Task: estimate the r²SCAN on HSE06 geometries result for interstitial hydrogen next to a substitutional phosphorus impurity at the silicon site (Hᵢ–P(Si)) in alpha-quartz silicon(IV) oxide [P3₂21, trigonal] (charge +1, spin 1/2, about C1 symmetry, nucleus: O with 1 P at 1.51 Å and 1 Si at 1.65 Å, 1.51 Å from the atom with the most spin) (remark: this charge is never the stable one).
Answer: ¹⁷O quadrupolar coupling constant CQ -7.21 MHz and atomic spin population (Voronoi partitioning) 0.102 electrons

Task: estimate the r²SCAN on HSE06 geometries result for antisite zinc on the indium sublattice (ZnIn) in indium gallium zinc oxide (InGaZnO₄) [P2/m, monoclinic] (Ga and Zn ordered in rows, charge +1, spin 1, on the In site with 6 O at a mean 2.19 Å, about Cs symmetry, nucleus: O with 2 Zn at 2.06 to 2.09 Å and 2 In at 2.19 to 2.24 Å, with the most spin, mean of 2 alike).
Answer: ¹⁷O quadrupolar coupling constant CQ -5.20 MHz and atomic spin population (Voronoi partitioning) 0.315 electrons

Task: estimate the PBEsol on HSE06 geometries result for interstitial aluminum (Alᵢ) in corundum (aluminum(III) oxide) (charge 0, spin 1/2, about C3 symmetry, nucleus: O with 4 Al at 1.81 to 2.02 Å, 1.81 Å from the atom with the most spin, mean of 3 alike) (remark: the state is in doubt; the sign means little, as η is near 1).
Answer: ¹⁷O quadrupolar coupling constant CQ -1.54 MHz

Task: estimate the HSE06 result for C on O's site next to a vacancy of O in monoclinic HfO2 [P21/c] (charge +1, spin 1/2, on the O site with 4 Hf at a mean 2.20 Å and the O site with 3 Hf at a mean 2.08 Å, about C1 symmetry, nucleus: O with 4 Hf at 2.13 to 2.31 Å, 2.65 Å from the atom with the most spin) (remark: this charge is never the stable one; the sign means little, as η is near 1).
Answer: ¹⁷O quadrupolar coupling constant CQ -0.93 MHz and EFG asymmetry parameter η 0.92